First-principles data

At the vdW-DF level, Ba₂CaCdSe₈Ti₂ (Pm) (remark: doubtful: it includes the strain energy of another functional's geometry) shows a mixing energy relative to BaCdTiSe₄ and BaCaTiSe₄ in the P21/m structure of 12.93 meV/atom.